## IrCuAl₂ (#225)
r2SCAN results
total EPC strength λ: 0.596
electron mean free path λ (300 K): 9.731 nm

## SbRh3 (Pm-3m)
r2SCAN results
total EPC strength λ: 0.192
electron mean free path λ (300 K): 10.83 nm

## HfNb2TiC4 (P2/m)
r2SCAN results
total EPC strength λ: 0.633
electron mean free path λ (300 K): 4.804 nm

## ZrTiIr (#74)
r2SCAN results
total EPC strength λ: 0.362
electron mean free path λ (300 K): 4.226 nm

## ZrV₂C (#63), constrained to the NbV₂C lattice
PBEsol results
total EPC strength λ: 0.351
electron mean free path λ (300 K): 4.644 nm

## Ti3HfC2N2 (Cmmm), on the lattice of Ti3NbC2N2
r2SCAN results
total EPC strength λ: 0.526
electron mean free path λ (300 K): 6.441 nm

## Zr6PtZn (Pm-3)
r2SCAN results
remark: doubtful
total EPC strength λ: 1.366
electron mean free path λ (300 K): 1.328 nm

## Sc₄BS₃ (#65)
r2SCAN results
total EPC strength λ: 0.216
electron mean free path λ (300 K): 11.84 nm

## MgCa₂Pt₂ (#71)
r2SCAN results
total EPC strength λ: 0.218
electron mean free path λ (300 K): 16.97 nm

## YIn (#221), constrained to the YAg lattice
PBEsol results
total EPC strength λ: 0.154
electron mean free path λ (300 K): 12.46 nm

## V₆AlZn (#38)
r2SCAN results
total EPC strength λ: 0.635
electron mean free path λ (300 K): 1.705 nm

## ScWB₂ (#38)
r2SCAN results
total EPC strength λ: 0.350
electron mean free path λ (300 K): 8.600 nm

## CoPt₃Si₈ (#65)
r2SCAN results
total EPC strength λ: 0.234
electron mean free path λ (300 K): 19.69 nm

## TiVGe₂Si₂ (#5), constrained to the TiNbGe₂Si₂ lattice
PBEsol results
total EPC strength λ: 0.224
electron mean free path λ (300 K): 10.55 nm

## La₂PdSn₃ (#8)
r2SCAN results
remark: doubtful
total EPC strength λ: 0.564
electron mean free path λ (300 K): 2.312 nm

## BaZnAuGa₂ (#44), constrained to the BaMgAuGa₂ lattice
PBEsol results
total EPC strength λ: 0.690
electron mean free path λ (300 K): 4.614 nm

## Hf₃CN₂ (#71), constrained to the Ti₃CN₂ lattice
PBEsol results
total EPC strength λ: 0.405
electron mean free path λ (300 K): 14.37 nm

## ScZrMo₄ (#216)
r2SCAN results
total EPC strength λ: 0.411
electron mean free path λ (300 K): 5.996 nm

## LaAuSi (Pmmm)
r2SCAN results
total EPC strength λ: 0.396
electron mean free path λ (300 K): 7.808 nm

## Mg3Ca (Fm-3m), on the lattice of Mg3La
r2SCAN results
total EPC strength λ: 0.291
electron mean free path λ (300 K): 12.59 nm

## TiWGeSi₃ (#5)
r2SCAN results
total EPC strength λ: 0.365
electron mean free path λ (300 K): 7.504 nm

## ZrTaVSi₆ (#3)
r2SCAN results
total EPC strength λ: 0.251
electron mean free path λ (300 K): 13.64 nm

## Ti₆PtSn (#200)
r2SCAN results
total EPC strength λ: 0.681
electron mean free path λ (300 K): 1.626 nm

## rutile-type ruthenia, +3% (110) biaxial strain
PBEsol results
total EPC strength λ: 0.731
electron mean free path λ (300 K): 4.171 nm

## V6CuPd (Pm-3)
PBEsol results
remark: doubtful
total EPC strength λ: 1.570
electron mean free path λ (300 K): 0.878 nm

## W₂Ti (#65), constrained to the W₂Mo lattice
r2SCAN results
total EPC strength λ: 0.656
electron mean free path λ (300 K): 4.486 nm

## WGeSi (#12)
r2SCAN results
total EPC strength λ: 0.107
electron mean free path λ (300 K): 31.55 nm

## CuIn (#12)
PBEsol results
total EPC strength λ: 0.342
electron mean free path λ (300 K): 18.40 nm

## NbW2Mo (Fm-3m)
r2SCAN results
remark: doubtful: two programs disagree under PBEsol
total EPC strength λ: 0.252

## TiWAl (#42)
r2SCAN results
total EPC strength λ: 0.467
electron mean free path λ (300 K): 2.658 nm

## ZrRuNiMg (#216)
r2SCAN results
total EPC strength λ: 0.116
electron mean free path λ (300 K): 16.75 nm

## VNbW2C2 (Pm), on the lattice of TaNbW2C2
PBEsol results
total EPC strength λ: 0.331
electron mean free path λ (300 K): 7.881 nm